Formula, Space group, Theory, Remark, Mixing energy relative to TiSn₂S₂Se₄ and TiSn₂S₂Te₄ in the C2/m structure [meV per atom]
TiSn₂S₂TeSe₃, Cm, r2SCAN+D3(BJ), doubtful, 2.297